## hexagonal wurtzite Al₀.₆₇Sc₀.₃₃N with 8.33% anion-site As doping, cell and ions relaxed to zero stress, single Al₃₂Sc₁₆N₄₄As₄ SQS cell
r2SCAN+rVV10 results
longitudinal bulk acoustic wave velocity along the c axis, open circuit: 8.79 km/s

## strontium- and tin-codoped wurtzite AlN, with 25% and 25% of cation sites occupied, respectively, cell and ions relaxed to zero stress, single Al₂₄Sr₁₂Sn₁₂N₄₈ SQS cell
r²SCAN results
remark: the gap is narrow, which makes responses unsure
longitudinal bulk acoustic wave velocity along the c axis, open circuit: 6.80 km/s

## tin-doped wurtzite ZnO (2.08% of the cation sites) with 2.08% compensating cation vacancies, cell and ions relaxed to zero stress, single Zn₄₆SnO₄₈ SQS cell
r²SCAN results
remark: not checked against measurements
longitudinal bulk acoustic wave velocity along the c axis, open circuit: 6.14 km/s